Relaxed structures from a DFT study of Ta(CH3O)4(NH3) adsorbed on N-terminated ε-TaN(10-11)

They can include metastable forms and reference structures, such as a clean host or a free molecule. Learned potentials proposed many of the starting structures, and made any amorphous part.

A slab (C4H15N85O4Ta85), relaxed in rev-vdW-DF2 with the first 98 atoms held:
193
Lattice="14.9646 0 0 -5.2147 13.088 0 0 0 27.5" pbc="T T F"
N 11.251 1.442 6
N 1.955 3.312 6
N 7.623 5.182 6
N -1.673 7.051 6
N 3.996 8.921 6
N 9.664 10.791 6
N 0.368 12.661 6
Ta 7.607 0.112 6.553
Ta 13.276 1.981 6.553
Ta 3.98 3.851 6.553
Ta 9.648 5.721 6.553
Ta 0.352 7.59 6.553
Ta 6.02 9.46 6.553
Ta -3.276 11.33 6.553
N 3.023 0.073 6.961
Ta 1.599 1.541 6.961
N 8.692 1.943 6.961
Ta 7.267 3.411 6.961
N -0.604 3.812 6.961
Ta -2.029 5.281 6.961
N 5.064 5.682 6.961
Ta 3.64 7.15 6.961
N 10.732 7.552 6.961
Ta 9.308 9.02 6.961
N 1.436 9.422 6.961
Ta 0.012 10.89 6.961
N 7.105 11.291 6.961
Ta 5.68 12.76 6.961
Ta 4.886 1.101 7.369
Ta 10.555 2.971 7.369
Ta 1.259 4.841 7.369
Ta 6.927 6.711 7.369
Ta -2.369 8.58 7.369
Ta 3.3 10.45 7.369
Ta 8.968 12.32 7.369
N -0.182 1.239 7.922
N 5.487 3.109 7.922
N 11.155 4.979 7.922
N 1.859 6.848 7.922
N 7.527 8.718 7.922
N -1.769 10.588 7.922
N 3.9 12.457 7.922
N 6.716 0.673 8.447
N 12.385 2.542 8.447
N 3.089 4.412 8.447
N 8.757 6.282 8.447
N -0.539 8.151 8.447
N 5.129 10.021 8.447
N -4.167 11.891 8.447
Ta 8.741 1.212 9
Ta -0.555 3.081 9
Ta 5.113 4.951 9
Ta 10.782 6.821 9
Ta 1.486 8.69 9
Ta 7.154 10.56 9
Ta -2.142 12.43 9
Ta 12.029 0.772 9.408
N 4.157 1.173 9.408
Ta 2.733 2.641 9.408
N 9.826 3.043 9.408
Ta 8.401 4.511 9.408
N 0.529 4.912 9.408
Ta -0.895 6.381 9.408
N 6.198 6.782 9.408
Ta 4.773 8.251 9.408
N -3.098 8.652 9.408
Ta 10.442 10.12 9.408
N 2.57 10.521 9.408
Ta 1.146 11.99 9.408
N 8.239 12.391 9.408
Ta 0.352 0.332 9.816
Ta 6.02 2.201 9.816
Ta 11.689 4.071 9.816
Ta 2.393 5.941 9.816
Ta 8.061 7.811 9.816
Ta -1.235 9.68 9.816
Ta 4.433 11.55 9.816
N 10.248 0.469 10.369
N 0.952 2.339 10.369
N 6.62 4.209 10.369
N 12.289 6.078 10.369
N 2.993 7.948 10.369
N 8.661 9.818 10.369
N -0.635 11.688 10.369
N 7.85 1.772 10.894
N -1.446 3.642 10.894
N 4.223 5.512 10.894
N 9.891 7.382 10.894
N 0.595 9.251 10.894
N 6.263 11.121 10.894
N -3.033 12.991 10.894
Ta 4.206 0.442 11.447
Ta 9.875 2.312 11.447
Ta 0.579 4.181 11.447
Ta 6.247 6.051 11.447
Ta -3.049 7.921 11.447
Ta 2.619 9.79 11.447
Ta 8.288 11.66 11.447
Ta 9.548 5.608 11.839
Ta 5.923 9.346 11.849
N -1.97 9.759 11.824
N 14.596 0.395 11.861
Ta 13.18 1.865 11.855
N 5.295 2.263 11.857
Ta 3.885 3.738 11.853
N 10.96 4.139 11.856
N 1.66 6.017 11.861
Ta 0.243 7.485 11.868
N 7.341 7.881 11.858
Ta -3.386 11.219 11.852
N 3.706 11.614 11.857
Ta 2.293 13.083 11.852
Ta 1.487 1.44 12.264
Ta 7.153 3.298 12.265
Ta 12.827 5.173 12.264
Ta 3.525 7.048 12.267
Ta 9.201 8.925 12.283
Ta -0.093 10.772 12.264
Ta 5.569 12.644 12.268
N 11.391 1.569 12.793
N 2.098 3.457 12.794
N 7.768 5.314 12.788
N -1.544 7.177 12.806
N 4.137 9.056 12.789
N 9.799 10.918 12.822
N 0.507 12.794 12.795
N 3.306 0.984 13.321
N 8.971 2.829 13.331
N 5.344 6.575 13.339
N 10.996 8.399 13.347
N 7.393 12.171 13.344
N -0.314 4.704 13.352
N 1.719 10.287 13.354
Ta 5.378 1.605 13.935
Ta 11.04 3.465 13.924
Ta 1.752 5.366 13.94
Ta 7.436 7.221 13.94
Ta -1.915 9.068 13.866
Ta 3.784 10.95 13.93
Ta 9.489 12.809 13.929
Ta -2.29 12.275 14.232
Ta 8.566 1.034 14.268
N 0.771 1.555 14.319
Ta -0.737 2.897 14.266
N 6.432 3.42 14.328
Ta 4.938 4.779 14.27
N 12.116 5.243 14.292
N 2.765 7.214 14.319
Ta 1.22 8.516 14.314
N 8.481 9.051 14.329
Ta 6.964 10.371 14.266
N -0.826 10.889 14.302
N 4.847 12.767 14.322
Ta 10.679 6.647 14.445
Ta 11.96 0.734 14.594
Ta 2.662 2.624 14.59
Ta 8.31 4.48 14.59
Ta 4.688 8.223 14.592
Ta 1.088 11.959 14.598
Ta -0.991 6.288 14.658
Ta 10.474 10.027 14.702
N -4.013 11.931 15.134
N 6.816 0.693 15.159
N 12.475 2.559 15.158
N 3.181 4.456 15.155
N 8.779 6.287 15.161
N 5.212 10.044 15.164
N -0.609 8.254 15.296
H -0.856 10.455 16.407
O 11.023 6.755 16.522
Ta -2.373 8.153 16.604
O 10.756 9.371 16.642
O -1.326 6.33 16.718
H 12.558 4.59 17.142
H 8.816 8.847 17.202
N -1.47 10.153 17.184
H -2.201 10.869 17.292
H 10.268 5.064 17.455
H -0.69 4.614 17.65
C -1.61 5.213 17.572
C 10.28 6.156 17.597
H 9.245 6.521 17.583
C 9.699 9.357 17.62
H 9.434 10.396 17.87
H -0.919 10.127 18.047
H 10.773 6.408 18.545
H 10.032 8.829 18.522
H -1.903 5.592 18.561
O -2.477 8.015 18.576
H -2.96 9.844 19.484
C -2.552 8.839 19.709
H -1.553 8.966 20.168
H -3.207 8.381 20.472

A slab (C4H15N85O4Ta85), relaxed in rev-vdW-DF2 with the first 98 atoms held:
193
Lattice="14.9646 0 0 -5.2147 13.088 0 0 0 27.5" pbc="T T F"
N 11.251 1.442 6
N 1.955 3.312 6
N 7.623 5.182 6
N -1.673 7.051 6
N 3.996 8.921 6
N 9.664 10.791 6
N 0.368 12.661 6
Ta 7.607 0.112 6.553
Ta 13.276 1.981 6.553
Ta 3.98 3.851 6.553
Ta 9.648 5.721 6.553
Ta 0.352 7.59 6.553
Ta 6.02 9.46 6.553
Ta -3.276 11.33 6.553
N 3.023 0.073 6.961
Ta 1.599 1.541 6.961
N 8.692 1.943 6.961
Ta 7.267 3.411 6.961
N -0.604 3.812 6.961
Ta -2.029 5.281 6.961
N 5.064 5.682 6.961
Ta 3.64 7.15 6.961
N 10.732 7.552 6.961
Ta 9.308 9.02 6.961
N 1.436 9.422 6.961
Ta 0.012 10.89 6.961
N 7.105 11.291 6.961
Ta 5.68 12.76 6.961
Ta 4.886 1.101 7.369
Ta 10.555 2.971 7.369
Ta 1.259 4.841 7.369
Ta 6.927 6.711 7.369
Ta -2.369 8.58 7.369
Ta 3.3 10.45 7.369
Ta 8.968 12.32 7.369
N -0.182 1.239 7.922
N 5.487 3.109 7.922
N 11.155 4.979 7.922
N 1.859 6.848 7.922
N 7.527 8.718 7.922
N -1.769 10.588 7.922
N 3.9 12.457 7.922
N 6.716 0.673 8.447
N 12.385 2.542 8.447
N 3.089 4.412 8.447
N 8.757 6.282 8.447
N -0.539 8.151 8.447
N 5.129 10.021 8.447
N -4.167 11.891 8.447
Ta 8.741 1.212 9
Ta -0.555 3.081 9
Ta 5.113 4.951 9
Ta 10.782 6.821 9
Ta 1.486 8.69 9
Ta 7.154 10.56 9
Ta -2.142 12.43 9
Ta 12.029 0.772 9.408
N 4.157 1.173 9.408
Ta 2.733 2.641 9.408
N 9.826 3.043 9.408
Ta 8.401 4.511 9.408
N 0.529 4.912 9.408
Ta -0.895 6.381 9.408
N 6.198 6.782 9.408
Ta 4.773 8.251 9.408
N -3.098 8.652 9.408
Ta 10.442 10.12 9.408
N 2.57 10.521 9.408
Ta 1.146 11.99 9.408
N 8.239 12.391 9.408
Ta 0.352 0.332 9.816
Ta 6.02 2.201 9.816
Ta 11.689 4.071 9.816
Ta 2.393 5.941 9.816
Ta 8.061 7.811 9.816
Ta -1.235 9.68 9.816
Ta 4.433 11.55 9.816
N 10.248 0.469 10.369
N 0.952 2.339 10.369
N 6.62 4.209 10.369
N 12.289 6.078 10.369
N 2.993 7.948 10.369
N 8.661 9.818 10.369
N -0.635 11.688 10.369
N 7.85 1.772 10.894
N -1.446 3.642 10.894
N 4.223 5.512 10.894
N 9.891 7.382 10.894
N 0.595 9.251 10.894
N 6.263 11.121 10.894
N -3.033 12.991 10.894
Ta 4.206 0.442 11.447
Ta 9.875 2.312 11.447
Ta 0.579 4.181 11.447
Ta 6.247 6.051 11.447
Ta -3.049 7.921 11.447
Ta 2.619 9.79 11.447
Ta 8.288 11.66 11.447
Ta 9.548 5.608 11.839
Ta 5.923 9.346 11.849
N -1.969 9.759 11.824
N 14.596 0.395 11.861
Ta 13.18 1.865 11.855
N 5.295 2.263 11.857
Ta 3.885 3.738 11.853
N 10.96 4.139 11.856
N 1.66 6.017 11.861
Ta 0.243 7.485 11.868
N 7.341 7.881 11.858
Ta -3.386 11.219 11.852
N 3.706 11.614 11.857
Ta 2.293 13.083 11.852
Ta 1.487 1.44 12.264
Ta 7.153 3.298 12.265
Ta 12.827 5.173 12.264
Ta 3.525 7.048 12.267
Ta 9.201 8.925 12.283
Ta -0.093 10.772 12.264
Ta 5.569 12.644 12.268
N 11.391 1.569 12.793
N 2.098 3.457 12.794
N 7.768 5.314 12.788
N -1.544 7.177 12.806
N 4.137 9.056 12.789
N 9.799 10.918 12.822
N 0.506 12.794 12.795
N 3.306 0.984 13.321
N 8.971 2.829 13.33
N 5.344 6.575 13.339
N 10.996 8.4 13.347
N 7.394 12.171 13.344
N -0.314 4.705 13.352
N 1.72 10.287 13.354
Ta 5.378 1.605 13.935
Ta 11.039 3.465 13.924
Ta 1.752 5.366 13.94
Ta 7.437 7.221 13.941
Ta -1.915 9.068 13.865
Ta 3.785 10.95 13.93
Ta 9.489 12.809 13.929
Ta -2.29 12.275 14.232
Ta 8.566 1.034 14.268
N 0.771 1.556 14.319
Ta -0.737 2.897 14.266
N 6.432 3.42 14.328
Ta 4.938 4.779 14.27
N 12.115 5.243 14.292
N 2.765 7.213 14.319
Ta 1.221 8.516 14.314
N 8.482 9.052 14.331
Ta 6.964 10.371 14.267
N -0.826 10.888 14.301
N 4.847 12.767 14.322
Ta 10.678 6.648 14.444
Ta 11.96 0.734 14.594
Ta 2.662 2.624 14.59
Ta 8.31 4.48 14.59
Ta 4.688 8.223 14.591
Ta 1.089 11.959 14.597
Ta -0.993 6.288 14.659
Ta 10.475 10.027 14.704
N -4.013 11.933 15.133
N 6.816 0.693 15.159
N 12.474 2.559 15.158
N 3.181 4.456 15.155
N 8.779 6.287 15.16
N 5.213 10.044 15.164
N -0.608 8.253 15.298
H -0.841 10.456 16.399
O 11.019 6.777 16.522
Ta -2.367 8.161 16.605
O 10.771 9.394 16.647
O -1.337 6.327 16.717
H 12.492 4.617 17.124
N -1.453 10.158 17.18
H 8.819 9.022 17.282
H -2.177 10.878 17.292
H 10.179 5.145 17.487
H -0.757 4.582 17.633
C -1.657 5.211 17.56
C 10.241 6.239 17.604
H 9.224 6.65 17.575
C 9.752 9.471 17.661
H 9.571 10.53 17.902
H -0.896 10.129 18.04
H 10.74 6.487 18.549
H -1.939 5.591 18.552
O -2.452 8.021 18.576
H 10.077 8.932 18.559
H -2.847 9.855 19.519
C -2.501 8.823 19.726
H -1.504 8.882 20.203
H -3.194 8.388 20.468

A slab (C4H15N85O4Ta85), relaxed in rev-vdW-DF2 with the first 98 atoms held:
193
Lattice="14.9646 0 0 -5.2147 13.088 0 0 0 27.5" pbc="T T F"
N 11.251 1.442 6
N 1.955 3.312 6
N 7.623 5.182 6
N -1.673 7.051 6
N 3.996 8.921 6
N 9.664 10.791 6
N 0.368 12.661 6
Ta 7.607 0.112 6.553
Ta 13.276 1.981 6.553
Ta 3.98 3.851 6.553
Ta 9.648 5.721 6.553
Ta 0.352 7.59 6.553
Ta 6.02 9.46 6.553
Ta -3.276 11.33 6.553
N 3.023 0.073 6.961
Ta 1.599 1.541 6.961
N 8.692 1.943 6.961
Ta 7.267 3.411 6.961
N -0.604 3.812 6.961
Ta -2.029 5.281 6.961
N 5.064 5.682 6.961
Ta 3.64 7.15 6.961
N 10.732 7.552 6.961
Ta 9.308 9.02 6.961
N 1.436 9.422 6.961
Ta 0.012 10.89 6.961
N 7.105 11.291 6.961
Ta 5.68 12.76 6.961
Ta 4.886 1.101 7.369
Ta 10.555 2.971 7.369
Ta 1.259 4.841 7.369
Ta 6.927 6.711 7.369
Ta -2.369 8.58 7.369
Ta 3.3 10.45 7.369
Ta 8.968 12.32 7.369
N -0.182 1.239 7.922
N 5.487 3.109 7.922
N 11.155 4.979 7.922
N 1.859 6.848 7.922
N 7.527 8.718 7.922
N -1.769 10.588 7.922
N 3.9 12.457 7.922
N 6.716 0.673 8.447
N 12.385 2.542 8.447
N 3.089 4.412 8.447
N 8.757 6.282 8.447
N -0.539 8.151 8.447
N 5.129 10.021 8.447
N -4.167 11.891 8.447
Ta 8.741 1.212 9
Ta -0.555 3.081 9
Ta 5.113 4.951 9
Ta 10.782 6.821 9
Ta 1.486 8.69 9
Ta 7.154 10.56 9
Ta -2.142 12.43 9
Ta 12.029 0.772 9.408
N 4.157 1.173 9.408
Ta 2.733 2.641 9.408
N 9.826 3.043 9.408
Ta 8.401 4.511 9.408
N 0.529 4.912 9.408
Ta -0.895 6.381 9.408
N 6.198 6.782 9.408
Ta 4.773 8.251 9.408
N -3.098 8.652 9.408
Ta 10.442 10.12 9.408
N 2.57 10.521 9.408
Ta 1.146 11.99 9.408
N 8.239 12.391 9.408
Ta 0.352 0.332 9.816
Ta 6.02 2.201 9.816
Ta 11.689 4.071 9.816
Ta 2.393 5.941 9.816
Ta 8.061 7.811 9.816
Ta -1.235 9.68 9.816
Ta 4.433 11.55 9.816
N 10.248 0.469 10.369
N 0.952 2.339 10.369
N 6.62 4.209 10.369
N 12.289 6.078 10.369
N 2.993 7.948 10.369
N 8.661 9.818 10.369
N -0.635 11.688 10.369
N 7.85 1.772 10.894
N -1.446 3.642 10.894
N 4.223 5.512 10.894
N 9.891 7.382 10.894
N 0.595 9.251 10.894
N 6.263 11.121 10.894
N -3.033 12.991 10.894
Ta 4.206 0.442 11.447
Ta 9.875 2.312 11.447
Ta 0.579 4.181 11.447
Ta 6.247 6.051 11.447
Ta -3.049 7.921 11.447
Ta 2.619 9.79 11.447
Ta 8.288 11.66 11.447
Ta 13.178 1.867 11.849
N 5.286 2.28 11.824
Ta -3.376 11.217 11.839
Ta 7.498 0.006 11.868
N 14.597 0.403 11.858
Ta 3.87 3.74 11.852
N 10.961 4.135 11.857
Ta 9.548 5.604 11.852
N 1.672 6.004 11.861
Ta 0.256 7.474 11.855
N 7.335 7.872 11.857
Ta 5.926 9.347 11.853
N -1.964 9.748 11.856
N 3.701 11.626 11.861
Ta 1.492 1.446 12.283
Ta 7.162 3.293 12.264
Ta 12.825 5.165 12.268
Ta 3.527 7.049 12.264
Ta 9.194 8.907 12.265
Ta -0.096 10.782 12.264
Ta 5.566 12.657 12.267
N 11.393 1.577 12.789
N 2.09 3.439 12.822
N 7.762 5.315 12.795
N -1.533 7.178 12.793
N 4.138 9.066 12.794
N 9.809 10.923 12.788
N 0.497 12.786 12.806
N 3.286 0.92 13.347
N -0.316 4.692 13.344
N 5.347 6.593 13.321
N 11.012 8.439 13.331
N 7.385 12.184 13.339
N 8.975 2.808 13.354
N 1.727 10.313 13.352
Ta 5.34 1.589 13.865
Ta 11.04 3.471 13.93
Ta 1.779 5.33 13.929
Ta 7.419 7.214 13.935
Ta -1.884 9.074 13.924
Ta 3.792 10.975 13.94
Ta 9.477 12.83 13.941
Ta 4.965 4.796 14.232
Ta 8.476 1.037 14.314
N 0.772 1.572 14.33
Ta -0.745 2.892 14.266
N 6.429 3.41 14.301
N 12.102 5.288 14.322
Ta 10.607 6.643 14.268
N 2.812 7.164 14.319
Ta 1.304 8.506 14.266
N 8.472 9.029 14.328
Ta 6.979 10.388 14.27
N -0.808 10.852 14.292
N 4.806 12.823 14.319
Ta -2.245 12.256 14.445
Ta 11.944 0.744 14.591
Ta 8.344 4.48 14.598
Ta -0.964 6.343 14.594
Ta 4.703 8.233 14.59
Ta 10.351 10.089 14.59
Ta 2.765 2.548 14.703
Ta 1.049 11.897 14.659
N 3.242 4.453 15.134
N 12.468 2.565 15.164
N 8.857 6.302 15.159
N -0.449 8.168 15.158
N 5.221 10.065 15.155
N -4.145 11.897 15.161
N 6.646 0.775 15.296
H 6.403 2.975 16.406
O -1.901 12.366 16.522
Ta 4.883 0.674 16.604
O 3.05 1.894 16.642
O 0.715 11.94 16.718
H -0.367 10.201 17.146
H 1.109 1.381 17.21
N 5.789 2.674 17.183
H 5.059 3.39 17.292
H -2.66 10.677 17.457
C 1.995 1.887 17.625
C 0.431 10.824 17.574
C -2.645 11.77 17.597
H -3.68 12.137 17.583
H 1.35 10.225 17.652
H 1.736 2.928 17.873
H 6.341 2.649 18.046
H 2.329 1.358 18.526
H -2.152 12.021 18.545
O 4.781 0.537 18.576
H 0.14 11.205 18.563
H 4.294 2.361 19.492
C 4.721 1.362 19.709
H 5.728 1.505 20.145
H 4.091 0.896 20.488

A slab (C4H15N85O4Ta85), relaxed in rev-vdW-DF2 with the first 98 atoms held:
193
Lattice="14.9646 0 0 -5.2147 13.088 0 0 0 27.5" pbc="T T F"
N 11.251 1.442 6
N 1.955 3.312 6
N 7.623 5.182 6
N -1.673 7.051 6
N 3.996 8.921 6
N 9.664 10.791 6
N 0.368 12.661 6
Ta 7.607 0.112 6.553
Ta 13.276 1.981 6.553
Ta 3.98 3.851 6.553
Ta 9.648 5.721 6.553
Ta 0.352 7.59 6.553
Ta 6.02 9.46 6.553
Ta -3.276 11.33 6.553
N 3.023 0.073 6.961
Ta 1.599 1.541 6.961
N 8.692 1.943 6.961
Ta 7.267 3.411 6.961
N -0.604 3.812 6.961
Ta -2.029 5.281 6.961
N 5.064 5.682 6.961
Ta 3.64 7.15 6.961
N 10.732 7.552 6.961
Ta 9.308 9.02 6.961
N 1.436 9.422 6.961
Ta 0.012 10.89 6.961
N 7.105 11.291 6.961
Ta 5.68 12.76 6.961
Ta 4.886 1.101 7.369
Ta 10.555 2.971 7.369
Ta 1.259 4.841 7.369
Ta 6.927 6.711 7.369
Ta -2.369 8.58 7.369
Ta 3.3 10.45 7.369
Ta 8.968 12.32 7.369
N -0.182 1.239 7.922
N 5.487 3.109 7.922
N 11.155 4.979 7.922
N 1.859 6.848 7.922
N 7.527 8.718 7.922
N -1.769 10.588 7.922
N 3.9 12.457 7.922
N 6.716 0.673 8.447
N 12.385 2.542 8.447
N 3.089 4.412 8.447
N 8.757 6.282 8.447
N -0.539 8.151 8.447
N 5.129 10.021 8.447
N -4.167 11.891 8.447
Ta 8.741 1.212 9
Ta -0.555 3.081 9
Ta 5.113 4.951 9
Ta 10.782 6.821 9
Ta 1.486 8.69 9
Ta 7.154 10.56 9
Ta -2.142 12.43 9
Ta 12.029 0.772 9.408
N 4.157 1.173 9.408
Ta 2.733 2.641 9.408
N 9.826 3.043 9.408
Ta 8.401 4.511 9.408
N 0.529 4.912 9.408
Ta -0.895 6.381 9.408
N 6.198 6.782 9.408
Ta 4.773 8.251 9.408
N -3.098 8.652 9.408
Ta 10.442 10.12 9.408
N 2.57 10.521 9.408
Ta 1.146 11.99 9.408
N 8.239 12.391 9.408
Ta 0.352 0.332 9.816
Ta 6.02 2.201 9.816
Ta 11.689 4.071 9.816
Ta 2.393 5.941 9.816
Ta 8.061 7.811 9.816
Ta -1.235 9.68 9.816
Ta 4.433 11.55 9.816
N 10.248 0.469 10.369
N 0.952 2.339 10.369
N 6.62 4.209 10.369
N 12.289 6.078 10.369
N 2.993 7.948 10.369
N 8.661 9.818 10.369
N -0.635 11.688 10.369
N 7.85 1.772 10.894
N -1.446 3.642 10.894
N 4.223 5.512 10.894
N 9.891 7.382 10.894
N 0.595 9.251 10.894
N 6.263 11.121 10.894
N -3.033 12.991 10.894
Ta 4.206 0.442 11.447
Ta 9.875 2.312 11.447
Ta 0.579 4.181 11.447
Ta 6.247 6.051 11.447
Ta -3.049 7.921 11.447
Ta 2.619 9.79 11.447
Ta 8.288 11.66 11.447
Ta 5.919 9.345 11.847
N -1.967 9.76 11.817
N 14.596 0.393 11.862
Ta 13.182 1.865 11.856
N 5.294 2.264 11.858
Ta 3.882 3.737 11.854
N 10.962 4.136 11.855
Ta 9.552 5.61 11.858
N 1.66 6.012 11.862
Ta 0.245 7.482 11.86
N 7.34 7.882 11.865
Ta -3.387 11.216 11.857
N 3.708 11.613 11.858
Ta 2.296 13.084 11.851
Ta 1.488 1.433 12.265
Ta 7.154 3.299 12.268
Ta 12.827 5.17 12.265
Ta 3.524 7.042 12.267
Ta 9.198 8.925 12.278
Ta -0.093 10.779 12.259
Ta 5.568 12.645 12.269
N 11.392 1.57 12.793
N 2.094 3.453 12.795
N 7.764 5.318 12.797
N -1.541 7.178 12.795
N 4.136 9.053 12.793
N 9.794 10.918 12.821
N 0.511 12.797 12.792
N 3.303 0.967 13.328
N 8.97 2.827 13.336
N 5.341 6.57 13.338
N 11.023 8.427 13.342
N 1.722 10.293 13.344
N 7.391 12.176 13.342
N -0.325 4.714 13.377
Ta 5.377 1.602 13.936
Ta 11.034 3.464 13.925
Ta 1.743 5.356 13.944
Ta 7.413 7.223 13.944
Ta -1.889 9.072 13.856
Ta 3.785 10.946 13.93
Ta 9.49 12.797 13.935
Ta 8.561 1.03 14.271
N 0.774 1.54 14.323
Ta -0.731 2.888 14.265
N 6.433 3.421 14.328
Ta 4.935 4.776 14.276
N 12.077 5.265 14.285
Ta 10.605 6.639 14.307
N 2.774 7.192 14.321
Ta 1.255 8.518 14.297
N 8.449 9.045 14.296
Ta 6.955 10.377 14.259
N -0.814 10.9 14.289
Ta -2.299 12.256 14.252
N 4.845 12.768 14.324
Ta 11.96 0.736 14.594
Ta 2.657 2.617 14.592
Ta 8.325 4.484 14.595
Ta 4.69 8.219 14.595
Ta 1.073 11.951 14.596
Ta -1.055 6.314 14.664
Ta 10.465 10.012 14.679
N 6.808 0.689 15.161
N 12.474 2.566 15.154
N 3.177 4.449 15.158
N 8.83 6.302 15.171
N 5.211 10.042 15.164
N -4.038 11.893 15.159
N -0.545 8.284 15.288
O 10.654 8.656 16.289
O -1.605 6.325 16.668
Ta -2.131 8.412 16.738
H 8.637 8.544 16.784
H 11.892 4.864 16.977
H -1.8 12.245 17.1
C 9.609 8.54 17.294
O -1.993 10.206 17.318
H -1.401 4.407 17.415
C 12.829 5.225 17.429
H -0.279 11.358 17.428
H 0.527 8.97 17.59
C -1.362 11.4 17.666
H 0.23 7.358 17.786
H 9.736 7.598 17.839
N -0.162 8.293 17.94
H 9.684 9.392 17.987
H 12.639 5.572 18.453
O -2.894 7.822 18.468
H -1.48 11.607 18.745
H -0.29 8.431 18.947
H -3.126 9.567 19.585
C -3.168 8.466 19.683
H 10.788 8.196 20.047
H -2.446 8.158 20.466
